Within DFT-r2SCAN, B1 Co2 Ge1 La1 in No. 107 is found to have a single-crystal elastic constant C11 of 233 GPa, a single-crystal elastic constant C12 of 90.4 GPa, a single-crystal elastic constant C13 of 84.0 GPa, a single-crystal elastic constant C33 of 143 GPa, a single-crystal elastic constant C44 of 73.7 GPa and a single-crystal elastic constant C66 of 99.6 GPa.